We ran DFT (r2SCAN) on HfLa2CaP4 (P2/m) and found that its main component V_zz of the EFG tensor at Ca is 0.28 ×10²¹ V/m², its η_Q(Ca) is 0.87, its magnitude of e²qQ/h at the Ca site is 0.276 MHz, its Ca NQR frequency ν_NQR (highest line) is 0.054 MHz, its main component V_zz of the EFG tensor at Hf is -10.3 ×10²¹ V/m² and its η_Q(Hf) is 0.07. When Ni5Sb (Cmme) is calculated with DFT (r2SCAN), the average partial charge on nickel by Bader partitioning is -0.06 e and the average partial charge on antimony by Bader partitioning is 0.31 e. We ran r²SCAN+rVV10 on C20H22CuO4 (P-1) and found that its main component V_zz of the EFG tensor at Cu is -6.11 ×10²¹ V/m², its η_Q(Cu) is 0.87, its magnitude of e²qQ/h at the Cu site is 32.5 MHz and its Cu NQR frequency ν_NQR (highest line) is 18.2 MHz. When Sn2FeF6 (P21/c) is calculated with r²SCAN+U, the d_NN(Fe–F) is 2.03 Å and the d_NN(Sn–F) is 2.07 Å.